Computed values

When LuCrAsS [P4/nmm] is calculated with PET-OMat-S (machine-learned potential) (remark: doubtful: it relaxed to a cell whose proportions differ from the given one's by over 8%), the energy of formation is -0.85 eV/atom. When monoclinic ordered In0.75Ga0.25As [Cm, monoclinic] is calculated with DFT (LDA) (remark: doubtful: it includes the strain energy of another functional's geometry), the energy of formation is -0.23 eV/atom.